Calculated properties

F on O's site next to N on O's site in HfZrO4 in Pc (polar orthorhombic phase, Hf and Zr in alternate (001) planes, charge +1, spin 1/2, on the O site with 1 Hf and 2 Zr at a mean 2.11 Å and the O site with 2 Hf and 1 Zr at a mean 2.11 Å, about C1 symmetry, nucleus: N with 2 Hf at 2.11 to 2.17 Å and 1 Zr at 2.22 Å, part of the defect and with the most spin) was studied in r2SCAN on HSE06 geometries (remark: this charge is never the stable one; in a test radical the isotropic part was over 25% off the all-electron value), where its isotropic ¹⁴N hfcc equals 43.7 MHz and its ¹⁴N anisotropic hyperfine constant b (A∥ = a + 2b) equals 37.2 MHz.
Within hybrid DFT (HSE06), S migration by the interstitial mechanism in α-quartz GeO2 in P3121 (path: the lowest for long-range travel, charge +2) (remark: a rival form or path lies close; not checked against measurements) is found to have a migration volume (positive if pressure raises the barrier) of -7.6 Å3, a rate of change of the diffusion barrier with equibiaxial tensile strain in the (001) plane of -2 meV/%, a min. dE_m/dε over orientations (uniaxial stress ∥ [100], tensile ε > 0) of -27 meV/% and an upper limit over orientations of the slope of hopping barrier versus tensile strain, uniaxial loading along [100] of 23 meV/%.
Within hybrid DFT (HSE06), Mn_{i} migration in cubic GaP (path: the lowest for long-range travel, charge +2) (remark: not checked against measurements) is found to have a lowest eigenvalue of the saddle-point elastic dipole tensor relative to the orientation-averaged ground state (positive for lattice expansion) of -1.0 eV, an intermediate principal value of the saddle-point elastic dipole tensor relative to the orientation-averaged ground state (positive = expansive) of 3.2 eV and a largest principal value of the saddle-point elastic dipole tensor relative to the orientationally averaged ground-state dipole tensor (positive for lattice expansion) of 3.2 eV.
Ce-substituted Pca2₁ ZrO2, 12.5% of cation sites (Zr28Ce4O64 SQS (one configuration), (001) film strained biaxially by 0%, collective polarization reversal with role reversal of polar and spacer layers) was studied in DFT (r2SCAN) (remark: not checked against measurements), where its polarization reversal barrier equals 25.5 meV per formula unit, its ΔE between final and initial polarization states, E_final − E_initial, with dopants kept on their original sites equals 5.1 meV per formula unit and its Ps = ΔP/2 along the c axis equals 45.4 μC cm⁻².
Within DD-RSH-CAM, a Ni substitutional on Sn (Ni_{Sn}) in Zn2SnO4 in P4_122, No. 91 is found to have a shortest Ni–O bond length, q = +2 of 1.90 Å, a displacement of Ni from the lattice site in charge state +2 of 0.30 Å, a shortest Ni–O bond length, q = +1 of 1.95 Å, a displacement of Ni from the lattice site in charge state +1 of 0.15 Å, a shortest Ni–O bond length, q = 0 of 2.07 Å and a displacement of Ni from the lattice site in charge state 0 of 0.10 Å.
A C atom (in a molecule with no bond to the surface; bonded to 2 O and C) of intact adsorbed EtCOOH on Si(100)-(2×1) with every dimer capped by one OH and one H, the OH groups aligned on one side of the row (0.85 nm⁻² coverage) was studied in PBEsol ΔSCF on r2SCAN+rVV10 geometries (remark: not checked against measurements; the surface is metastable, as it has a lower form; at best metastable, as a reacted form is lower; less sure, as electrons probably drifted into a level that the hole pulls down), where its core-level shift of C 1s with respect to the C bonded to 2 O and C in gaseous propanoic acid equals -1.53 eV.
A Ta–Mg defect pair (Ta_{Hf}–Mg_{Hf}) in monoclinic HfO2 (charge 0, spin 1/2, about C1 symmetry, nucleus: O with 3 Hf at 2.03 to 2.15 Å, 2.81 Å from the atom with the most spin) was studied in hybrid DFT (HSE06) (remark: this charge is never the stable one), where its isotropic hyperfine interaction with the oxygen-17 nucleus equals -6.70 MHz, its anisotropic ¹⁷O hyperfine coupling constant b (A∥ = a + 2b) equals -6.58 MHz, its ¹⁷O quadrupole coupling constant equals -1.10 MHz, its asymmetry parameter of the electric-field-gradient (EFG) tensor equals 0.50, its site spin magnetisation (Voronoi-cell integration) equals 0.036 electrons and its s-orbital spin population in the atom's PAW sphere equals 0.001 electrons.
interstitial O in non-crystalline InGaZnO4 (charge -1, bonds r(Ga–O) = 1.93 Å and 2.01 Å, r(In–O) = 2.13 Å) was studied in DFT (r2SCAN) (remark: a learned potential made the glass), where its net Bader charge of that oxygen atom equals -1.00 e.
the aqueous equilibrium [Mn(H2O)6]³⁺ + C2H4O7P2⁴⁻ ⇌ [Mn(C2H5O7P2)(OH)(H2O)3]⁻ + 2 H2O (ligand, in any protonation state: 1-hydroxyethane-1,1-diphosphonate) was studied in LC-ωPBE-D3(BJ)/SMD//B3LYP-D4 with no outer waters (remark: the same calculation in ωB97M-V/SMD missed its lab check; the method's mean absolute error on like measurements is 10.4 log units), where its log10 of the association constant at 25 °C equals 60.8.
A P–Ge defect pair (P_{Si}–Ge_{Si}) in β-Si3N4 (spin-polarized, total moment 1 μB at charge state -2 and 0 μB at charge state -3) was studied in DD-r2SCAN (remark: it has rearranged away from the named sites; one charge is never the lowest (negative U); the pair isn't bound at some charges), where its (2-/3-) thermodynamic transition level above the valence band edge equals 5.29 eV and its (2-/3-) thermodynamic transition level below the conduction band edge equals 1.66 eV.
A neutral Sb atom on Ge's site in Cl-covered Ge(110) (1.36 nm² surface cell) was studied in r2SCAN+rVV10 (remark: includes the strain of a crowded layer), where its average antimony–host bond length in the first atomic layer of the surface equals 2.69 Å, its mean Sb–host bond distance with Sb in the 2nd atomic layer equals 2.69 Å, its mean Sb–host bond length with Sb two atomic layers below the topmost layer equals 2.65 Å, its mean Sb–host nearest-neighbor distance in the fourth atomic layer equals 2.64 Å, its average bond length between a Sb atom in the sixth atomic layer and its host neighbors equals 2.63 Å and its mean antimony–host bond length in the top atomic layer without the Cl on that site equals 2.63 Å.
Within hybrid DFT (HSE06), oxygen vacancy with incorporated nitrogen near the interface between amorphous HfO2 and the amorphous SiO2 beneath it (2.0 Å deep in a-HfO2, measured from interface 1) (remark: one site in one model; the passivant doesn't stay bonded at the defect; a nearby site is lower; a lower state of another sort isn't counted; includes a wider rearrangement of the stack; this method missed its lab check) is found to have a +4/+3 trap level above the valence band edge of amorphous HfO2 of 1.15 eV.